{"compound": "amorphous In-Ga-Zn oxide (In:Ga:Zn = 3:1:1)", "system": "O atom (bonded to 2 In and 1 Ga at 1.89 to 2.24 Å), defect-free, quenched sample 1", "method": "r2SCAN with semicore states", "remark": "such values missed their lab check; a learned potential made the glass", "¹⁷O quadrupolar coupling constant C_Q [MHz]": 3.92}
{"compound": "bixbyite In2O3", "space_group": "No. 206", "system": "Li_In defect, indium site of C2 point symmetry, charge q = -2, scattering from mobile carriers omitted, [defect] = 1 × 10²⁶ m⁻³", "method": "r2SCAN + T-matrix and Boltzmann transport", "remark": "this method missed its lab check on dopants that give free carriers; the defect's scattering is probably a little low; the change in the bonds probably reaches beyond the atoms calculated; rough, as an atom is too loosely held to be harmonic", "avg. phonon-defect relaxation rate 1/τ_def (f = 0.5 THz) [ns⁻¹]": 0.11, "avg. phonon-defect relaxation rate 1/τ_def (f = 1 THz) [ns⁻¹]": 1.7, "avg. phonon-defect relaxation rate 1/τ_def (f = 1.5 THz) [ns⁻¹]": 9.0, "avg. phonon-defect relaxation rate 1/τ_def (f = 2 THz) [ns⁻¹]": 29, "avg. phonon-defect relaxation rate 1/τ_def (f = 3 THz) [ns⁻¹]": 56, "avg. phonon-defect relaxation rate 1/τ_def (f = 4 THz) [ns⁻¹]": 85}
{"compound": "Ga-Zn-O in the amorphous phase (Ga:Zn at. ratio 5:1)", "system": "Ga atom (neighbours O at 1.84, 1.88 and 1.89 Å; H at 1.86 Å; nearest metal Ga at 2.67 Å; 1.53 Å from the defect) at an O vacancy holding one H (charge 0; as H on metal; the missing O was bonded to 3 Ga; nearest metals Ga at 1.5 Å, Ga at 1.8 Å, Ga at 2.1 Å, Ga at 3.2 Å and Ga at 3.7 Å)", "method": "HSE06 on r2SCAN geometries", "remark": "a learned potential made the glass; this form is never the stable one in HSE06", "local s spin magnetization inside the PAW sphere [electrons]": 0.037, "on-site p spin magnetisation within the PAW radius [electrons]": 0.049, "d-projected spin population within the atomic PAW sphere [electrons]": 0.020}
{"compound": "Zr4Al3", "space_group": "P6/mmm", "system": "0.2 at.% excess Zr", "method": "RPBE + dilute-defect thermodynamics", "remark": "the same calculation in r2SCAN missed its lab check on diffusion in compounds; a lower path may exist", "apparent activation energy for diffusion parallel to c by the Al vacancy mechanism at 300 °C, formation and migration energies combined [eV]": 7.28, "Q_eff ∥ c (300 °C, Zr antisite-vacancy pair, formation + migration) [eV]": 5.77, "Q_eff for c-axis diffusion via divacancies at 300 °C, E_f + Em [eV]": 5.70, "c-axis effective activation energy for diffusion mediated by Al interstitials at 300 °C, E_f + Em [eV]": 5.78, "c-axis effective activation energy for diffusion mediated by Zr interstitials at 300 °C, E_f + Em [eV]": 4.75}
{"compound": "CH3N(CH2)CH2O(ads) → CH3N(CH2)CH2(ads) + O(ads) on the Cu(111) surface", "method": "RPBE//rev-vdW-DF2", "remark": "no saddle was found on the path; the top lies below the separated reactants or products", "maximum energy along the proposed reaction path, relative to the adsorbed reactant [eV]": 0.48}
{"compound": "AlN(0001) with every outermost Al singly capped (NH2:NH3 = 3:1), following NH2 → Cl ligand exchange at 1.0 nm⁻²", "system": "reaction NH2(surface) + 1/2 Cl2(g) → Cl(surface) + 1/2 N2(g) + H2(g), 1.00 nm² supercell", "method": "HSE06//r2SCAN+rVV10", "remark": "not checked against measurements; the polar slab has an unscreened field", "ΔEr averaged over coverage from 0 to this value [eV]": -0.99}
{"compound": "GeH(OH) + H⁻ channel of DEA to gaseous GeH2(OH)", "method": "B2GP-PLYP-D3(BJ)//ωB97X-D3(BJ)", "remark": "not checked against measurements", "thermodynamic energy threshold E_thr at 0 K [eV]": 1.24}
{"compound": "bare monoclinic HfO2(001)", "system": "surface Hf atom (bonded to 5 O, and to N of the adsorbate; 0.8 Å below the adsorbate-free surface's top heavy atom) beside intact adsorbed aniline, coverage 0.95 per nm²", "method": "HSE06 ΔSCF on r2SCAN+rVV10 geometries", "remark": "its lab check passed, but had no case like this; the surface is metastable, as it has a lower form; its calibration, in a metal, may not carry over; less sure for a transition metal in a compound", "Hf 4f7/2 binding energy (referenced to the vacuum level of the adsorbate-free surface, calibrated to one measured line) [eV]": 22.07}
{"compound": "polar orthorhombic HfO2 with Si substituting for 6.25% of the cations", "system": "lattice-matched to the polar phase's (111) plane under +1% biaxial strain, own minimum-energy orientation, cation disorder from a single Hf30Si2O64 SQS", "method": "DFT (PBEsol)", "remark": "not checked against measurements", "film energy relative to the polar orthorhombic phase (Pca2_1) film [meV per formula unit]": 0.0}
{"compound": "one Cl atom replacing one O atom in amorphous In-Ga-Zn oxide (In:Ga:Zn atomic ratio 2:2:1)", "system": "threefold O site in the pristine host with Ga at 1.86 Å and In at 2.09 and 2.23 Å, EF = EC, ½Cl2 and ½O2 as references", "method": "DD-PBE0", "remark": "a learned potential made the glass; not checked against measurements; one site in one model; the ion has left its site, so it's more like an interstitial near a neutral vacancy", "defect formation energy E^f[X^q] for q = -1 [eV]": 1.70}
{"compound": "surface dissociation step CH2NH* + * → CHNH* + H* on Al/Sc-terminated Al3Sc(111)", "method": "RPBE//rev-vdW-DF2", "remark": "not checked against measurements", "surface reaction energy ΔE, each adsorbate in its own cell [eV]": 0.20}
{"compound": "Ag segregant at the N-terminated Cu(111)/TiN(111) coincidence interface", "system": "one solute atom per 0.66 nm², with TiN strained -2.4% and -2.4% to fit a 4:3 surface-cell match at 30° rotation", "method": "DFT (PBEsol)", "remark": "not checked against measurements; an idealized interface, with no sites tried inside the TiN", "solute segregation energy to the lowest-energy site from a substitutional site in bulk Cu (negative if bound) [eV]": -0.05}